DFT results

compound  system  method  quadrupole coupling eQVzz/h of ¹¹B [MHz]  field-gradient asymmetry η  net spin on the atom (in its Voronoi cell) [electrons]  net s spin on the atom (in its PAW sphere) [electrons]  net p spin on the atom (in its PAW sphere) [electrons]
h-boron nitride  nitrogen-on-boron antisite adjacent to an interstitial hydrogen atom, at the measured lattice, charge -2, spin 1/2, about C1 symmetry, nucleus: B with 4 N at 1.48 to 1.51 Å, 1.5 Å from the atom with the most spin  HSE06  -1.06  0.42  -0.001  -0.003  -0.006